First-principles data

K3Na2PuO6 [C2/m] | DFT (r2SCAN) | me*: 12.00 m_0
BiCrSbO6 [P42nm] | r²SCAN+U | me*: 0.62 m_0
RbTlSrCl6 [P-31c] | r²SCAN+rVV10 | me*: 2.00 m_0
Cs4CeAc3S8 [R-3m] | r²SCAN+rVV10 | me*: 1.40 m_0
CdBeSe2 [Pmn21] | DFT (r2SCAN) | me*: 0.20 m_0
AgPb2Br5 [C2/c] | r²SCAN+rVV10 | me*: 0.88 m_0
GdWO4Cl [C2/m] | DFT (r2SCAN) | me*: 1.60 m_0
Tl4CePu3Se8 [R-3m] | r²SCAN+rVV10 | me*: 9.90 m_0
KNiRuBr6 [P312] | r²SCAN+U+rVV10 | me*: 26.00 m_0
orthorhombic LiGaSe2 | DFT (r2SCAN) | me*: 0.32 m_0
LiHgCl3 [Cmc21] | r²SCAN+rVV10 | me*: 0.52 m_0
C15H17IO3 [P-1] | r²SCAN+rVV10 | me*: 10.00 m_0
Rb2HgCdBr6 [C2/m] | r²SCAN+rVV10 | me*: 0.37 m_0
BaTeF6 [P21/c] | DFT (r2SCAN) | me*: 3.00 m_0
Ba2MnPtO6 [P-3m1] | r²SCAN+U | me*: 3.90 m_0
SrO2 [Immm] | DFT (r2SCAN) | me*: 0.69 m_0
Al2Po3 [Imm2] | r²SCAN+rVV10 | me*: 0.10 m_0
SrAgF6 [P-1] | DFT (r2SCAN) | me*: 4.40 m_0
RaPo [Fm-3m] | r²SCAN+rVV10 | me*: 0.38 m_0
(AsCl4)(AsF6) [P4/n] | r²SCAN+rVV10 | me*: 3.30 m_0
C5H18N2O21Se6V3 [P1] | r²SCAN+U+rVV10 | me*: 24.00 m_0
YInSe2 [R-3m] | r²SCAN+rVV10 | me*: 0.73 m_0
ZnSnP2O7 [P-1] | DFT (r2SCAN) | me*: 2.50 m_0
ZnAl2(SeO3)4 [Pc] | DFT (r2SCAN) | me*: 3.20 m_0